Simulation summary

With PET-OMAD-S (machine-learned potential), we obtain for HgCu₂SiS₂Se₂ in Fmm2 (remark: without LO-TO splitting) a highest phonon wavenumber at q = 0 (without LO–TO splitting) of 457 1/cm.
With DFT (PBEsol), we obtain for magnesium zirconium oxide (Mg₂ZrO₄) in C2/m a mean electronic dielectric constant ε_∞ of 3.546 and a directionally averaged long-wavelength refractive index of 1.883.
Calculations on 2H delafossite silver aluminate ([112̄0]–[0001] shear strain: +3.38%) with MACE-MPA-0 (machine-learned potential) yield an E(ε) − E(0) of 1.312 meV atom⁻¹ and a shear stress τ of 1.078 GPa.
With HSE06 hybrid DFT, we obtain for yttrium rhodium carbide (YRhC₂) in C2 a calculated band gap E_g of 0.00 eV.
With r2SCAN meta-GGA, we obtain for AgCu₅ intermetallic in P4/mmm (at 20 GPa) a unit-cell edge length a of 2.588 Å, a c lattice constant of 10.05 Å, a crystal density of 10.49 g/cm^3, a nearest-neighbor distance averaged over all atoms of 2.441 Å, a shortest bond length from Cu to its first coordination sphere of 2.411 Å and a maximum first-shell Cu–neighbour separation r_max of 2.627 Å.
Calculations on ZrTiZn intermetallic in P4/mmm with SevenNet-l3i5 (machine-learned potential) yield a lowest optical phonon frequency at Γ (imaginary shown as negative) of 77.66 1/cm.
With PET-MAD-S 1.6+D3(BJ) (machine-learned potential), we obtain for potassium tin lead fluoride (K₂SnPbF₆) in Pm a bulk elastic modulus of 18 GPa.
Calculations on BiInSb2Te6 in R3m with r2SCAN+D4 (remark: doubtful: it includes the strain energy of another functional's geometry) yield an E_f of -0.23 eV per atom.
Calculations on cadmium mercury zinc sulfide (CdHg₃ZnS₅) in R3m with PET-OMat-S (machine-learned potential) (remark: without LO-TO splitting) yield a highest phonon wavenumber at q = 0 (without LO–TO splitting) of 301 1/cm.
Calculations on Cu₂BaGeS₄ in P3₁21 with DFT (PBEsol) (remark: doubtful) yield a mean electronic dielectric constant ε_∞ of 8.422 and a directionally averaged long-wavelength refractive index of 2.902.
With DFT-LDA, we obtain for TlAgNa₂Br₃Cl₃ in P1 a volume of 25.3 A^3/atom.
Calculations on indium aluminum gallium phosphide (InAlGaP₃) in Cc with SCAN+rVV10 yield a reciprocal of the direction-averaged inverse hole effective mass of 0.266 m_0 and an InAl₂P₃–InGa₂P₃ mixing energy (Cc endmembers as reference) of 1.951 meV atom⁻¹.
With HSE06+BSE, we obtain for CaSnO3 in R-3 (-3% uniaxial strain along [11-20], other dimensions held) a n(589 nm) with excitonic effects of 1.994.
With DFT (PBEsol), we obtain for LaNiAgGa intermetallic in R3m (using the LaNiCuGa cell parameters) a lowest optical phonon frequency at Γ (imaginary shown as negative) of 96.89 1/cm.
With HSE06 hybrid DFT, we obtain for copper gallium tin telluride (CuGaSnTe₄) in I4̄ (using the CuAlSnTe₄ cell parameters) a calculated direct band gap of 1.187 eV.
With DFT (PBEsol), we obtain for lithium magnesium tin selenide (Li₂MgSnSe₄) in I4̄ a reciprocal of the direction-averaged inverse hole effective mass of 0.510 m_0, a G_H of 11.99 GPa, a Hill-averaged Young's modulus of 31.97 GPa, an elastic tensor component C11 of 40.30 GPa and an elastic tensor component C12 of 25.15 GPa.
Calculations on Al₃CuAs₂Te₂ in P4̄m2 with r2SCAN meta-GGA yield a unit-cell edge length a of 4.120 Å, a c lattice constant of 11.80 Å, a crystal density of 4.555 g/cm^3 and a nearest-neighbor distance averaged over all atoms of 2.507 Å.
Calculations on CsO₄Br in F4̄3m with r2SCAN meta-GGA yield an average electron effective mass of 0.70 m_0.
With MACE-MPA-0 (machine-learned potential), we obtain for Sr4La2AlInO2 in I4/mmm (remark: without LO-TO splitting) a highest phonon wavenumber at q = 0 (without LO–TO splitting) of 272 1/cm.
With r2SCAN meta-GGA, we obtain for ScPtNiGa intermetallic in P6̄m2 a volume of 15.7 A^3/atom.
Calculations on GaIn₆Sb₂As₅ in R3m with DFT (PBEsol) (remark: doubtful) yield a c-axis component of the lattice thermal conductivity tensor at 300 K of 8.326 W/m-K.
Calculations on CsHBrI in Pm with DFT-LDA yield a bulk elastic modulus of 11 GPa.
Calculations on strontium lead telluride (SrPb₅Te₆) in C2/m (at 1.5 GPa) with optB88-vdW yield a volume of 35.5 A^3/atom.
With DFT (PBEsol), we obtain for zirconium tungsten molybdenum silicide (ZrWMo₂Si₈) in P4/mmm a calculated band gap E_g of 0.00 eV.
With r2SCAN meta-GGA, we obtain for MnCo₂Zn₄ intermetallic in R3̄m (remark: without LO-TO splitting) a highest phonon wavenumber at q = 0 (without LO–TO splitting) of 248 1/cm.
Calculations on PbCdSnS3 in P3m1 (+1.5% biaxial strain in the (0001) plane) with MS2 yield a calculated direct band gap of 0.549 eV.
With SevenNet-0 (machine-learned potential), we obtain for GeSi₃C₃Sn in Cm (under biaxial strain of -0.5% in the (010) plane) a volume of 13.7 A^3/atom.
Calculations on titanium niobium nitride (Ti₂NbN₃) in I4/mmm with DFT (PBEsol) yield an electronic density of states near the Fermi level (within about 0.2 eV) of 0.422 states/eV per atom, a G_H of 184.7 GPa, a Hill-averaged Young's modulus of 462.4 GPa, an elastic tensor component C11 of 547.4 GPa, an elastic tensor component C12 of 250.2 GPa and an elastic tensor component C13 of 132.2 GPa.
Calculations on magnesium mercury telluride (Mg₃HgTe₄) in P4̄3m (uniaxially strained by +3% along [001], zero transverse strain) with AM05 yield a calculated direct band gap of 1.413 eV.
With PET-OMAD-S (machine-learned potential), we obtain for NbPt4 in I4/m a volume of 15.3 A^3/atom.
Calculations on Ge₅Si₃C₂ in R3m with r2SCAN meta-GGA yield a volume of 17.5 A^3/atom.
Calculations on bismuth selenoiodide in C2/m with r2SCAN+D3(BJ) yield an average electron effective mass of 0.23 m_0.